[r²SCAN molecular dynamics] amorphous HfO2 with fluorine, reconstructed, recoil ejection of HfF from the surface, kick along the outward normal to the group HfF as a whole with ligands that it shared with its neighbours, which has 4 Hf-O, 2 Hf-F and 1 F-Hf bonds to the surface and whose Hf lies 3.49 Å below the highest atom, 1.19 nm² cell at 0 K (remark: not checked against measurements; a learned potential made the glass): estimated final outward KE of escaped HfF3O following a recoil of 26.12 eV = 1.56 eV, estimated final outward KE of escaped HfF3O following a recoil of 28.01 eV = 3.04 eV, estimated final outward KE of escaped HfF3O following a recoil of 30.76 eV = 4.76 eV